DFT results

Ta (P4_2/mnm), interstitial iridium (Ir_i) diffusion / optB86b-vdW on r2SCAN geometries (remark: the same calculation in r2SCAN missed its lab check) / energy of the highest transition state relative to the substitutional impurity 4.35 eV
W (Pm-3n), interstitial iridium (Ir_i) diffusion / optB86b-vdW on r2SCAN geometries (remark: the same calculation in r2SCAN missed its lab check) / energy of the highest transition state relative to the substitutional impurity 7.66 eV